Computed values

Cs3In3P2 (R-3m, no. 166) was studied in SevenNet-0 (machine-learned potential) (remark: doubtful: it relaxed to a cell whose proportions differ from the given one's by over 8%), where its bulk modulus K equals 16 GPa.

Within DFT-PBEsol, Zr6SiP2 (P-62m) is found to have a bulk modulus K of 145 GPa.

Within DFT-PBEsol, La4AsSe7 (P-4m2, no. 115) is found to have a bulk modulus K of 76 GPa.

Within SevenNet-l3i5 (machine-learned potential), FeV2S4 (C2/m, no. 12) is found to have a bulk modulus K of 51 GPa.

Within SevenNet-0 (machine-learned potential), NaTbO2 (Imma, no. 74) is found to have a bulk modulus K of 103 GPa.

W4AlGeC2 (P-6m2, no. 187) was studied in DFT-PBEsol, where its bulk modulus K equals 228 GPa.

BaLaFeSnO6 (Pc, no. 7) was studied in DFT-PBEsol (remark: not the ground state), where its bulk modulus K equals 155 GPa.

VNiSb (P6_3/mmc, no. 194) was studied in DFT-PBEsol, where its bulk modulus K equals 165 GPa.

Within DFT-PBEsol, Mn2Ir3Ge (P6_3/mmc, no. 194) (remark: not the ground state) is found to have a bulk modulus K of 208 GPa.

Within PET-OMat-S (machine-learned potential), NiAuCu2In8 (I4/mmm, no. 139) is found to have a bulk modulus K of 59 GPa.

Within DFT (LDA), BeTiIrAl (F-43m, no. 216) is found to have a bulk modulus K of 200 GPa.

Within DFT-PBEsol, GaVO4 (Cmmm) (on the lattice of GaTaO4) is found to have a bulk modulus K of 111 GPa.

Lu4ZrAg5 (P4/mmm, no. 123) was studied in DFT-r2SCAN, where its bulk modulus K equals 86 GPa.

Within SevenNet-0 (machine-learned potential), Ti5Pb3 (P6_3/mcm, no. 193) is found to have a bulk modulus K of 77 GPa.

CsRbZn2SbP (P-3m1) was studied in DFT-PBEsol, where its bulk modulus K equals 31 GPa.

La3Co2N6 (I4/mmm, no. 139) was studied in PET-OMat-S (machine-learned potential), where its bulk modulus K equals 142 GPa.